Simulation summary

1. polar orthorhombic hafnia (No. 29), nearest-neighbor Sc_Hf–Ta_Hf pair: HSE06 net spin moment (charge +1) 1 μB, net spin moment (charge 0) 0 μB, net spin moment (charge -1) 1 μB, net spin moment (charge -2) 2 μB